crystal	symmetry	system	theory	remark	result
Be–O pair (neutral atoms, isolated)	-	lowest electronic state found, unrestricted calculation	scalar-relativistic MP2	unlike r2SCAN's	excess of α over β electrons at an interatomic distance of 0.15 Å 2; excess of α over β electrons at an interatomic distance of 0.6 Å 2
gaseous GaH2(OMe)	-	name: dihydrido(methoxo)gallium	binary-encounter-Bethe (BEB) theory on Hartree-Fock orbitals with an ωB97M-V threshold	not checked against measurements	total electron-impact ionization cross section at 100 eV 8.22 Å²; total electron-impact ionization cross section at 200 eV 6.80 Å²; total electron-impact ionization cross section at 500 eV 4.24 Å²; total electron-impact ionization cross section at 1000 eV 2.67 Å²
surface reaction CH₃CHC(O)CCHC(ads) + O(ads) → CH₂CHC(O)CCHC(ads) + OH(ads) on Mo(110)	-	-	optB88-vdW//rev-vdW-DF2	not checked against measurements	ΔE_rxn (species adsorbed separately) 0.68 eV
splitting of Ir(CH₂CHCH₂)(CO)₃* into co-products Ir(CH₂CHCH₂)(CO)₂* and CO* on the (111) face of iridium	-	-	rev-vdW-DF2	this method puts whole depositions too far uphill; a bond is so stretched that an adsorbate may be little more than its pieces; a ligand is bound by another atom than usual	ΔE_rxn (species adsorbed separately) -0.74 eV
first transition state encountered when aqueous Cl⁻ breaks the Al-N bond of Al(OH)₂(H₂O)-NHAl(OH)₂(H₂O) (a cluster representing AlN)	-	3 further explicit waters, etchant at 1 mol/L, a path on which the metal first binds the new group; at this point: Al-Cl forms	B3LYP-D4/C-PCM	-	distance between the central Al and the leaving N 1.913 Å; imaginary frequency (absolute value) 70 cm⁻¹; d(Al–Cl) of the forming bond 2.871 Å; ∠(incoming group···central atom–leaving group) 83 degrees
interstitial Ru in amorphous MgSiO₃	-	charge q = 0, average of all cells	r2SCAN+rVV10 on r2SCAN geometries	not checked against measurements; a learned potential made the glass; a lower path may be missing	migration barrier over 10 Å from the lowest-energy site 1.81 eV
W	Im3̄m	Li substituting for W at the unstable stacking fault for 1/2[11̄1] slip on (110)	r²SCAN	-	Q_Bader(Li), site nearest the fault plane 0.82 e; d_min(Li–X) at the site nearest the fault plane, X = any neighboring atom 2.703 Å; Bader charge of Li far from the fault 0.83 e; Li nearest-neighbour distance far from the fault plane 2.75 Å; V_rel (far from the fault) -2.9 Å^3
the gas-phase dissociative electron attachment e⁻ + C2H3F → CH2=CF⁻ + H	-	parent molecule: fluoroethylene	CCSD(T)//ωB97X-D3(BJ)	not checked against measurements	thermochemical threshold at 0 K 3.27 eV
α-quartz SiO2(0001) with 9.7 geminal silanols per nm²	-	ordered monolayer of the silanetriol C8H20O3Si (O-H* + R-Si(OH)3 → O-Si(OH)2R* + H2O, R = octyl), 4.87 molecules per nm², 1 per cell	BEEF-vdW on rev-vdW-DF2 geometries	this kind of calculation missed its lab check; such changes were mostly too negative; the silanes aren't cross-linked	vacuum level shift ΔE_vac on coating, excluding band bending -0.96 eV
gaseous SiHBrI⁺	-	singlet, cation of: bromoiodosilyl radical	ωB97X-D3(BJ)	-	harmonic wave number ν̃ of vibration 1 of 6 in order of increasing energy 117 cm⁻¹; harmonic wave number ν̃ of vibration 2 of 6 in order of increasing energy 401 cm⁻¹; harmonic wave number ν̃ of vibration 3 of 6 in order of increasing energy 492 cm⁻¹; harmonic wave number ν̃ of vibration 4 of 6 in order of increasing energy 582 cm⁻¹; harmonic wave number ν̃ of vibration 5 of 6 in order of increasing energy 790 cm⁻¹; harmonic wave number ν̃ of vibration 6 of 6 in order of increasing energy 2337 cm⁻¹
ZrF₄(1̄11) in the β phase	-	reaction Zr(hfac)3* + F* → Zr vacancy + ZrF(hfac)3(g) at a top Zr atom (originally bonded to 6 F), 1.80 nm^2 surface supercell	ωB97M-V//r2SCAN+rVV10	not checked against measurements; a state may be metastable	ΔE_des of the etch product 2.32 eV
AlCl₂I(ads) → AlClI(ads) + Cl(ads) on Al-terminated θ-phase CuAl₂(001)	-	-	harmonic transition-state theory on rev-vdW-DF2	this method missed its lab check on barriers	log10 of the forward rate coefficient in s⁻¹ at 200 °C 8.8; log10 of the forward rate coefficient in s⁻¹ at 300 °C 9.5; log10 of the forward rate coefficient in s⁻¹ at 400 °C 9.9; log₁₀(k_−1/s⁻¹), reverse step, per site with θ = 1 for each reacting adsorbate, T = 300 °C 9.7; log10 of the reaction probability per incident gas molecule at 300 °C 0.0
gas-phase dissociative electron attachment e⁻ + SiMe(OEt)3 → Si(OEt)3 + CH3⁻	-	-	r2SCAN-D4//ωB97X-D3(BJ)	not checked against measurements	thermochemical threshold at 0 K 3.92 eV
the gas-phase dissociative electron attachment e⁻ + AsH → As + H⁻	-	-	r2SCAN-D4//ωB97X-D3(BJ)	not checked against measurements	thermochemical threshold at 0 K 2.15 eV
amorphous InGaZnO_x (In/Ga/Zn molar ratio 1/1/4)	-	O atom (bonded to 4 Zn; 2.61 Å from the defect) at interstitial H (charge -1; as H on metal; nearest metals Ga at 1.6 Å, Zn at 2.6 Å, Zn at 2.9 Å, Zn at 3.0 Å and Zn at 3.0 Å)	r²SCAN	not checked against measurements; a learned potential made the glass; usually not the lowest form at this charge; without the cell's charged background, about 0.2 eV higher per unit of positive charge; with the core hole its sign may differ	initial-state oxygen 1s core-electron binding energy minus its mean value in the film without defects -0.18 eV; change in the atom's initial-state O 1s binding energy on introducing the defect -0.02 eV
thermal ALD of RuAl on Al-terminated RuAl(100) from RuF5, then Al(CH3)2Cl, then H2	-	doses: 10 Pa for 2 s then 100 Pa for 10 s then 100 Pa for 10 s, with 5 s purges	a mean-field microkinetic model on rev-vdW-DF2 (worse than guessing on published processes)	this model missed its lab check; saturation is unsure, as dense layers rebuild the surface; no growth of RuAl, with solid AlF3 favoured; that may be false, as this functional puts deposition too far uphill	net Al deposition per ALD cycle at 100 °C 0.00 atoms/nm²; net Ru deposition per ALD cycle at 100 °C 0.00 atoms/nm²; net Al deposition per ALD cycle at 200 °C 0.00 atoms/nm²; net Ru deposition per ALD cycle at 200 °C 0.00 atoms/nm²